First-principles data

OH⁻-mediated Si–O bond scission in the SiO2 model cluster Si(OH)3-OSi(OH)3 in water, associative pathway, 6 additional explicit waters, etchant concentration 1 mol/L; LC-ωPBE-D3(BJ)/SMD//B3LYP-D4 (remark: this method missed its lab check; in ωB97M-V/SMD it lies below a neighboring minimum, so is no barrier from that side); Gibbs energy of the second transition state relative to the separated reactants (2 H transfers, 25 °C): 17.1 kJ/mol
Si-Si oxidation in the SiH2(OH)-Si(SiH3)3 silicon cluster model by H2O2(aq), 3 extra explicit H2O, [etchant] = 1 M, multistep oxidation pathway; PBE0-D3(BJ)/SMD//B3LYP-D4 (remark: this method missed its lab check; in ωB97M-V/SMD it lies below a neighboring minimum, so is no barrier from that side); Gibbs energy of the second transition state relative to the separated reactants (2 H transfers, 25 °C): 63.6 kJ/mol
the aqueous cleavage of the In-O bond of InF2(H2O)-OIn(OH)2(H2O) (a cluster model of In2O3) by HF with H3O⁺, 3 further explicit waters, etchant at 1 mol/L, its parts already together, a path on which the metal first binds the new group; PBE0-D3(BJ)/SMD//B3LYP-D4 (remark: this method missed its lab check; in ωB97M-V/SMD it lies below a neighboring minimum, so is no barrier from that side; includes the metal's uptake of water; the metal may hold too few waters; forms with a further bridge, which can be much lower, were left out); Gibbs energy of the second transition state relative to the separated reactants (In-O breaks, 25 °C): -79.1 kJ/mol
HF attack on cyclic Si(OH)2O(SiH2O)2 (a molecular model of strained SiO2) in aqueous solution with cleavage of the Si–O bond at Si(OH)2-O, associative pathway, 3 additional explicit waters, etchant concentration 1 mol/L; ωB97M-V/C-PCM//B3LYP-D4 (remark: this method missed its lab check; in ωB97M-V/SMD it lies below a neighboring minimum, so is no barrier from that side); Gibbs energy of the second transition state relative to the separated reactants (Si-O breaks and H transfer, 25 °C): 50.0 kJ/mol
aqueous oxidation of the Ge-Ge bond of Ge(GeH3)(OH)2-GeH3 (a cluster model of germanium) by peracetic acid with HF, 3 more explicit waters, c(etchant) = 1 mol/L, etchant preassembled, oxidation in multiple steps; ωB97M-V/C-PCM//B3LYP-D4 (remark: this method missed its lab check; probably too high, as this functional overestimates saddles with a long O-O bond); Gibbs energy of the second transition state relative to the separated reactants (2 Ge-O bonds form, Ge-Ge breaks and O-O breaks, 25 °C): 93.8 kJ/mol
HCl-mediated Ge–O cleavage of Ge(OH)2F-OSiH3 in water (cluster model for the oxide of SiGe), with 3 extra water molecules treated explicitly, 1 mol L⁻¹ preassembled etchant, via an associative pathway; LC-ωPBE-D3(BJ)/SMD//B3LYP-D4 (remark: this method missed its lab check; in ωB97M-V/SMD it lies below a neighboring minimum, so is no barrier from that side); Gibbs energy of the second transition state relative to the separated reactants (H transfer, 25 °C): 16.5 kJ/mol
the aqueous cleavage of the B-O bond of B(OH)2-OSi(OH)3 (a cluster model of borosilicate glass) by water (helped by acetic acid), 3 further explicit waters, etchant at 1 mol/L, associative path; ωB97M-V/C-PCM//B3LYP-D4 (remark: this method missed its lab check; in ωB97M-V/SMD it lies below a neighboring minimum, so is no barrier from that side); Gibbs energy of the second transition state relative to the separated reactants (2 H transfers, 25 °C): 43.2 kJ/mol
Si-O bond-breaking step in wet etching of SiO2 (modeled by the Si(OH)2F-OSi(OH)3 cluster) by liquid water, associative route in pure H₂O, 3 explicit waters in addition to the reactants; ωB97M-V/C-PCM//B3LYP-D4 (remark: this method missed its lab check; in ωB97M-V/SMD it lies below a neighboring minimum, so is no barrier from that side); Gibbs energy of the second transition state relative to the separated reactants (H transfer, 25 °C): 49.7 kJ/mol; Gibbs energy of the third transition state relative to the separated reactants (H transfer, 25 °C): 50.5 kJ/mol
the aqueous cleavage of the Si-O bond of Si(OSiH3)(CH3)2-OSiH3 (a cluster model of a low-k organosilicate) by acid hydrolysis with H3O⁺, 3 further explicit waters, etchant at 1 mol/L, associative path; LC-ωPBE-D3(BJ)/SMD//B3LYP-D4 (remark: this method missed its lab check; in ωB97M-V/SMD it lies below a neighboring minimum, so is no barrier from that side; probably too high, as the hydronium must stay beside the bond); Gibbs energy of the second transition state relative to the separated reactants (Si-O breaks, 25 °C): 81.6 kJ/mol
wet chemical oxidation of the Si-Si bond in silicon (cluster model Si(SiH3)2(OH)-SiH3) by aqueous HO2⁻, 1 further explicit water, etchant at 1 mol/L, multistep oxidation; r²SCAN-D4/SMD//B3LYP-D4 (remark: this method missed its lab check; the vibrations don't confirm a saddle; with so few waters the separated reactants lie too high, so the etchant seems too reactive); Gibbs energy of the second transition state relative to the separated reactants (Si-O forms, Si-Si breaks, O-O breaks and H transfer, 25 °C): -16.3 kJ/mol
aqueous-phase H3O⁺-promoted hydrolysis of the Si–O linkage in a Si(NH2)(OH)2-OSiH3 cluster representing silicon oxynitride, associative pathway, 3 additional explicit waters, etchant concentration 1 mol/L; r²SCAN-D4/SMD//B3LYP-D4 (remark: this method missed its lab check; in ωB97M-V/SMD it lies below a neighboring minimum, so is no barrier from that side); Gibbs energy of the second transition state relative to the separated reactants (H transfer, 25 °C): -9.6 kJ/mol
aqueous cleavage of the Si-O bond of Si(OH)2-O in the ring Si(OH)2O(Si(OH)2O)3 (a cluster model of SiO2) by water, associative route in pure H₂O, 3 explicit waters in addition to the reactants; r²SCAN-D4/SMD//B3LYP-D4 (remark: this method missed its lab check; in ωB97M-V/SMD it lies below a neighboring minimum, so is no barrier from that side); Gibbs energy of the second transition state relative to the separated reactants (H transfer, 25 °C): 55.3 kJ/mol; Gibbs energy of the fourth transition state relative to the separated reactants (Si-O breaks, 25 °C): 55.3 kJ/mol
the aqueous cleavage of the Si-As bond of SiH2(OH)-AsH2 (a cluster model of arsenic-doped silicon) by water, 3 further explicit waters, in pure water, direct path with no adduct; LC-ωPBE-D3(BJ)/SMD//B3LYP-D4 (remark: this method missed its lab check; in ωB97M-V/SMD it lies below a neighboring minimum, so is no barrier from that side); Gibbs energy of the second transition state relative to the separated reactants (H transfer, 25 °C): 51.9 kJ/mol
aqueous cleavage of the Sb-O bond of Sb(OH)2-OSb(OH)2 (a cluster model of the native oxide of a III-V compound of Sb) by water, associative route in pure H₂O, 3 explicit waters in addition to the reactants; LC-ωPBE-D3(BJ)/SMD//B3LYP-D4 (remark: this method missed its lab check; in ωB97M-V/SMD it lies below a neighboring minimum, so is no barrier from that side); Gibbs energy of the second transition state relative to the separated reactants (H transfer, 25 °C): 63.2 kJ/mol
the aqueous cleavage of the Si-N bond of Si(NH2)3-NHSi(OH)3 (a cluster model of silicon nitride) by acid hydrolysis with H3O⁺, 3 further explicit waters, etchant at 1 mol/L, associative path; ωB97M-V/SMD//B3LYP-D4 (remark: this method missed its lab check; in ωB97M-V/SMD it lies below a neighboring minimum, so is no barrier from that side); Gibbs energy of the second transition state relative to the separated reactants (H transfer, 25 °C): -9.4 kJ/mol
rupture of the Si–N bond of Si(NHSiH3)3-NH2 (a model cluster for silicon nitride) by a water molecule with the aid of the F⁻ anion in aqueous solution, associative pathway, 3 additional explicit waters, etchant concentration 1 mol/L; LC-ωPBE-D3(BJ)/SMD//B3LYP-D4 (remark: this method missed its lab check; in ωB97M-V/SMD it lies below a neighboring minimum, so is no barrier from that side); Gibbs energy of the second transition state relative to the separated reactants (Si-N breaks, 25 °C): 16.9 kJ/mol
aqueous cleavage of the Si-O bond of SiF3-OB(OH)3⁻ (a cluster model of borosilicate glass) by HF with H3O⁺, with 3 extra water molecules treated explicitly, 1 mol L⁻¹ preassembled etchant, via an associative pathway; LC-ωPBE-D3(BJ)/SMD//B3LYP-D4 (remark: this method missed its lab check; in ωB97M-V/SMD it lies below a neighboring minimum, so is no barrier from that side); Gibbs energy of the second transition state relative to the separated reactants (H transfer, 25 °C): -26.2 kJ/mol
Si–O bond-breaking reaction between H2O and the organosilicate low-k model compound Si(OSiH3)2(CH3)-OSiH3 in the aqueous phase, associative route in pure H₂O, 3 explicit waters in addition to the reactants; ωB97M-V/C-PCM//B3LYP-D4 (remark: this method missed its lab check; in ωB97M-V/SMD it lies below a neighboring minimum, so is no barrier from that side); Gibbs energy of the second transition state relative to the separated reactants (H transfer, 25 °C): 114.8 kJ/mol
aqueous cleavage of the B-O bond of B(OH)2-OSi(OH)3 (a cluster model of borosilicate glass) by HF with acetic acid, with 3 extra water molecules treated explicitly, 1 mol L⁻¹ preassembled etchant, via an associative pathway; ωB97M-V/SMD//B3LYP-D4 (remark: this method missed its lab check; in ωB97M-V/SMD it lies below a neighboring minimum, so is no barrier from that side); Gibbs energy of the second transition state relative to the separated reactants (H transfer, 25 °C): 20.7 kJ/mol
aqueous-phase Si–O bond cleavage by H2O, aided by H3PO4, in the SiO_xN_y model cluster Si(NHSiH3)2(OH)-OSiH3, associative pathway, 3 additional explicit waters, etchant concentration 1 mol/L; LC-ωPBE-D3(BJ)/SMD//B3LYP-D4 (remark: this method missed its lab check; in ωB97M-V/SMD it lies below a neighboring minimum, so is no barrier from that side); Gibbs energy of the second transition state relative to the separated reactants (H transfer, 25 °C): 28.7 kJ/mol; Gibbs energy of the third transition state relative to the separated reactants (H transfer, 25 °C): 48.1 kJ/mol
aqueous Si–Si hydrolysis of the silicon model cluster SiH2F–SiH3, associative route in pure H₂O, 3 explicit waters in addition to the reactants; DLPNO-CCSD(T)/CBS//B3LYP-D4 plus ωB97M-V/SMD solvation (remark: this method missed its lab check; the vibrations don't confirm a saddle); Gibbs energy of the second transition state relative to the separated reactants (Si-Si breaks, 25 °C): 107.2 kJ/mol
aqueous cleavage of the Si-N bond of Si(SiH3)(NH2)2-NHSiH3 (a cluster model of silicon-rich nitride) by acid hydrolysis with H3O⁺, associative pathway, 3 additional explicit waters, etchant concentration 1 mol/L; ωB97M-V/SMD//B3LYP-D4 (remark: this method missed its lab check; in ωB97M-V/SMD it lies below a neighboring minimum, so is no barrier from that side); Gibbs energy of the second transition state relative to the separated reactants (H transfer, 25 °C): -6.3 kJ/mol; Gibbs energy of the third transition state relative to the separated reactants (H transfer, 25 °C): 5.5 kJ/mol
H2PO4⁻-mediated Si–O bond scission in the SiO2 model cluster Si(OH)2F-OSiH3 in water, associative pathway, 3 additional explicit waters, etchant concentration 1 mol/L; ωB97M-V/C-PCM//B3LYP-D4 (remark: this method missed its lab check; in ωB97M-V/SMD it lies below a neighboring minimum, so is no barrier from that side); Gibbs energy of the second transition state relative to the separated reactants (H transfer, 25 °C): 32.1 kJ/mol
In–P bond scission in aqueous In(OH)2(H2O)-PH2, a molecular model of InP, by H2O with the aid of NH3, hydrolysis reaction, 3 additional explicit waters, etchant concentration 1 mol/L; ωB97M-V/SMD//B3LYP-D4 (remark: this method missed its lab check; in ωB97M-V/SMD it lies below a neighboring minimum, so is no barrier from that side; includes the metal's uptake of water; the metal may hold too few waters); Gibbs energy of the second transition state relative to the separated reactants (In-P breaks, 25 °C): 24.4 kJ/mol